a free-standing (112) film of 8 cation layers cut from tetragonal (P42/nmc) Hf0.5Zr0.5O2, indexed on a 3.6 × 3.6 × 5.2 Å cell, Hf and Zr in alternate planes, with 5 H2O taken up on each face per 37 Å² cell by PBEsol on r2SCAN+rVV10 geometries (remark: not checked against measurements; it may have no barrier to the lower form; some molecules are loosely bound and turn easily; sensitive to the arrangement of H; only metastable) -> magnitude of the difference between its faces' vacuum levels 0.45 eV